First-principles data

We ran DFT-r2SCAN on Sr₂PtSnO₆ (P2₁/c) and found that its distance to the next valence band is 0.00 eV.
When CsC₆HO₄Cl₂·2H₂O (P2₁/c) is calculated with r²SCAN+rVV10, the distance to the next valence band is 0.00 eV.
We ran r²SCAN+rVV10 on Tl₃TbTm₂Se₆ (C2/m) and found that its distance to the next valence band is 1.00 eV.
We ran DFT-r2SCAN on Ba₃Ga₂O₆ (I4/mmm) and found that its distance to the next valence band is 0.00 eV.
We ran DFT-r2SCAN on CaZnF₄ (P2₁/c) and found that its distance to the next valence band is 0.00 eV.
When Sc2(CN2)3 (C2/m) is calculated with DFT-r2SCAN, the distance to the next valence band is 0.58 eV.
When Tl₃LaSm₂Te₆ (C2/m) is calculated with r²SCAN+rVV10, the distance to the next valence band is 0.88 eV.
When CaSn(PO4)2 (P-3) is calculated with DFT-r2SCAN, the distance to the next valence band is 0.00 eV.
We ran r²SCAN+rVV10 on Cd₃BeTe₄ (I4̄2m) and found that its distance to the next valence band is 0.00 eV.
We ran DFT-r2SCAN on CsRb2F3 (Immm) and found that its distance to the next valence band is 0.05 eV.
When LiScHfS₄ (Imma) is calculated with DFT-r2SCAN, the distance to the next valence band is 0.00 eV.
We ran DFT-r2SCAN on Rb₂NaMg₂H₇ (I4/mmm) and found that its distance to the next valence band is 0.16 eV.
We ran DFT-r2SCAN on TlAcTa2O7 (P4/mmm) and found that its distance to the next valence band is 0.00 eV.
When ThAu2P2 (P-3m1) is calculated with DFT-r2SCAN, the distance to the next valence band is 0.00 eV.
When SrGe₃Se₄ (Pm) is calculated with r²SCAN+rVV10, the distance to the next valence band is 0.16 eV.
When Mg2PoS (I-42d) is calculated with r²SCAN+rVV10, the distance to the next valence band is 0.02 eV.
We ran r²SCAN+rVV10 on BaGeS3 (P21/c) and found that its distance to the next valence band is 0.00 eV.
When Rb₂PbMgF₆ (Fm3̄m) is calculated with DFT-r2SCAN, the distance to the next valence band is 1.58 eV.
We ran r²SCAN+rVV10 on CsHfS₃ (C2/c) and found that its distance to the next valence band is 0.00 eV.
We ran DFT-r2SCAN on wurtzite-stannite Ag₂ZnSiS₄ and found that its distance to the next valence band is 0.08 eV.
We ran r²SCAN+rVV10 on Cs₂GeI₂Cl₄ (I4/mmm) and found that its distance to the next valence band is 0.00 eV.
We ran DFT-r2SCAN on AgRhS₂ (R3̄m) and found that its distance to the next valence band is 0.02 eV.
When LiLa₂VO₆ (P1̄) is calculated with DFT-r2SCAN, the distance to the next valence band is 0.02 eV.
We ran r²SCAN+rVV10 on Ca3As2 (P-3m1) and found that its distance to the next valence band is 0.75 eV.